Simulation summary

gas-phase reaction Al(EtCp)(CH3)2 → Al(CH3)3 + cyclo[C(CH2)CHCHCHCH]
functional: PBE0-D3(BJ)
remark: a bond opens before this saddle, over an unknown barrier
magnitude of the transition state's imaginary frequency: 371 cm-1
C-C distance in the transition state (breaking bond): 2.177 Å
Al-C distance in the transition state (breaking bond): 2.52 Å
Al-C distance in the transition state (forming bond): 2.14 Å